DFT results

Crystal; Space group; System; Theory; Surface formation energy [J m-2]
ScZr₄N₅(010) surface; Immm; -; r²SCAN; 1.57
Tl₂Hg₃Se₄(201) surface; C2/c; -; r2SCAN+rVV10; 0.39
Na₃GdBr₆(100) surface; P2₁/c; -; r2SCAN+rVV10; 0.28
PbGe3S4; Pm; (001) surface; r2SCAN+rVV10; 0.32
ZrNbGe(110) surface; Pnma; -; r²SCAN; 2.20
Ag2HgSiSe4; I-4; (100) surface; r²SCAN; 0.29
Sc₆Te₂Se(100) surface; C2/m; -; r2SCAN+rVV10; 1.12
Nd₅Ir₂Bi(001) surface; I4/mcm; -; r²SCAN; 0.64
InPF₆(011̄2) surface; R3̄m; -; r²SCAN; 0.07
Ba₂NiSn₆(0001) surface; P3̄m1; nonmagnetic calculation; r²SCAN; 0.45
HfZr₂Ir₃(112) surface; Immm; -; r²SCAN; 2.00
ordered ZnTe₀.₅S₀.₅(001) surface; I4̄2d; -; r²SCAN; 0.53